DFT results

YAl2Sc4N7 [C2/m]; TPSS (remark: doubtful: it includes the strain energy of another functional's geometry); ΔH_mix relative to Y3Sc4N7 (C2/m) and Al3Sc4N7 (C2/m): 74.84 meV per atom